First-principles data

orthorhombic Ba2 O9 Sr1 Ti3 in Pmm2, neutral Ba monovacancy (VBa), simulation box of 30 atoms by LDA (remark: doubtful: the moment doesn't fit the electron count, so bands are partly filled on this k-mesh) → net μ_spin per cell 0.501 Bohr magnetons, max. atomic spin moment m_s 0.095 Bohr magnetons